Calculated properties

We ran HSE06+D3(BJ) on a 2D sheet of PtPdTe₃Se (space group P3m1) (2L) (remark: doubtful) and found that its workfunction is 5.40 eV.
When a thin film exposing the (100) face of LaNiCuSi₂ (slab thickness of about 8 Å, indexed in the ordered cell, Cu atoms nearest the surface replaced with Au) is calculated with PBEsol, the workfunction is 4.00 eV.
We ran r2SCAN+rVV10 on the (10-10) surface of ScNi₂Sb (space group P6₃/mmc) (7.2 Å thin film) and found that its workfunction is 3.70 eV.
We ran PBEsol on the (110) surface of Ru4FeGa5 (space group P4/mmm) (8.4 Å film) and found that its workfunction is 4.78 eV.
When the (110) surface of Fe₅Co₃PdNi (space group P4mm) (7.6 Å thin film) is calculated with r²SCAN, the workfunction is 4.75 eV.
When a (110) film of BaSrIn (about 14 Å thick, with Ca for the outermost Ba) is calculated with r²SCAN, the workfunction is 2.87 eV.
When the (100) surface of Pt₂Ni (space group I4/mmm) (8.1 Å thin film) is calculated with optB86b-vdW (remark: doubtful), the workfunction is 5.34 eV.
When the (11-20) surface of Mg₃Ga (space group P-6m2) (9.5 Å thin film) is calculated with HISS, the workfunction is 3.50 eV.
We ran r2SCAN+SOC on the (001) surface of Pt₂Cu (space group I4/mmm) (16.7 Å thin film) and found that its workfunction is 5.71 eV.
We ran LDA on the (110) surface of Ag4Cu3 (space group C2/m) (10.9 Å film) and found that its workfunction is 4.73 eV.
When the (101) surface of Cu₂PSe₄ (space group I-42m) (4.8 Å thin film) is calculated with HISS, the workfunction is 6.16 eV.
When the (101) surface of BaCaPt (space group P4/nmm) (12.2 Å thin film) is calculated with WC, the workfunction is 2.97 eV.
When a (10-10) film of Zr6VGa2 (about 13 Å thick (on the ordered crystal's own axes)) is calculated with LDA, the workfunction is 3.90 eV.
When the (10-10) surface of Hf₃Ir₃GaGe₂ (space group P-62m) (11.3 Å thin film) is calculated with PBEsol, the workfunction is 4.13 eV.
When the (110) surface of La₃ScZn₄ (space group P4/mmm) (4.9 Å thin film) is calculated with HSE06, the workfunction is 3.00 eV.
When the (0001) surface of NbMo₆ (space group R-3m) (19.1 Å thin film) is calculated with TASK, the workfunction is 3.55 eV.
When the (100) surface of Hf₂PdGe₂ (space group P4/mbm) (9.8 Å thin film) is calculated with HSE06, the workfunction is 3.56 eV.
We ran PBEsol on the (110) surface of La₂O (space group P4/mmm) (7.7 Å thin film) and found that its workfunction is 2.41 eV.
We ran LDA on the (100) surface of UNi2P2 (space group I4/mmm) (7.4 Å film) and found that its workfunction is 4.09 eV.
When the (001) surface of LaIrGe2 (space group Cmcm) (4.4 Å film) is calculated with r²SCAN, the workfunction is 3.82 eV.
We ran HSE06 on the (001) surface of NbW₆Mo₅ (space group Immm) (6.7 Å thin film) and found that its workfunction is 4.80 eV.
We ran HSE06 on a thin film exposing the (10-11) face of Al (thickness ≈ 11 Å, In substituted for the outermost Al) and found that its workfunction is 3.95 eV.
We ran HSE12s on the (100) surface of V3P (space group I-4) (11.6 Å film) and found that its workfunction is 3.31 eV.
When the (010) surface of TaVGe (space group Pnma) (5.1 Å thin film) is calculated with r2SCAN+D3(BJ)-ATM, the workfunction is 3.87 eV.